First-principles data

When an isolated sheet of lithium hydroxide (No. 129) (4 layers) is calculated with PBE+D3(BJ), the VBM depth below vacuum is 4.91 eV. When a (11-20)-oriented surface of Bi2AuAgSr2 (No. 187) (4.9 Å film) is calculated with HSE06+D3(BJ), the VBM depth below vacuum is 4.08 eV. We ran LDA on a (1 1 0)-oriented surface of B3 aluminum arsenide (8.1 Å film) and found that its VBM depth below vacuum is 5.56 eV. In experiments on AlAs (F-43m), the ionisation energy is 6 eV. When a sheet of Sb2SeTe2 (under +1.2% of biaxial strain in its plane) is calculated with HSE06, the VBM depth below vacuum is 5.50 eV.